## ZnGeO3 ilmenite, (11-20) surface, 5.0 Å film
DFT (LDA) results
ionization potential: 7.4 eV

## CdCl2 [R-3m, no. 166], 2D form, 2 layers
revPBE+D3(BJ) results
ionization potential: 8.0 eV

## Ta2O5 [Cmmm], (010) surface, 6.5 Å film
DFT-PBEsol results
ionization potential: 5.6 eV

## monoclinic ZrO2 [P2_1/c, no. 14], (001) surface, 8.0 Å film
DFT (r2SCAN) results
remark: doubtful: the cells may differ in a second way, such as a distortion that only some of them made, so their differences needn't come from the stated change
ionization potential: 7.4 eV

## LiOH, neutral vacant lithium site (VLi) in a sheet, 24-atom cell
DFT (LDA) results
ionization potential: 5.6 eV

## La2SbBi [R-3m], (11-20) surface, 4.6 Å film
DFT-PBE results
ionization potential: 3.9 eV

## CdSn2Te3 [P-3m1], (10-10) surface, 3.9 Å film
DFT-PBE results
ionization potential: 4.6 eV

## SiCO4 [C222_1, no. 20], (110) surface, 13.3 Å film
DFT-PBE results
ionization potential: 8.5 eV

## ordered Sn0.8Ge0.2S0.6Te0.4 [R3m, no. 160], (010) surface, 4.2 Å film
DFT (r2SCAN) results
ionization potential: 5.0 eV

## AlBAs2 [R3m, no. 160], (11-20) surface, 9.3 Å film
hybrid DFT (HSE06) results
ionization potential: 5.3 eV

## La2SO6 [C2/c, no. 15], (001) surface, 16.1 Å film
DFT (LDA) results
ionization potential: 5.1 eV

## BiSbTe3, neutral bismuth on the antimony site (BiSb) in a sheet, 20-atom cell
DFT-PBEsol results
ionization potential: 5.2 eV